We ran r²SCAN+rVV10 on Al1 Ge3 Ti2 (space group Amm2) and found that its density ρ is 6.01 g cm⁻³, its energy relative to competing phases is -11 meV atom⁻¹, its energy of cohesion is 4.80 eV per atom and its DOS at EF is 0.30 per eV per atom.

We ran r2SCAN meta-GGA on Al1 Re1 (space group P4/nmm) and found that its density ρ is 12.58 g cm⁻³, its energy relative to competing phases is -27 meV atom⁻¹, its energy of cohesion is 5.86 eV per atom and its DOS at EF is 0.15 per eV per atom.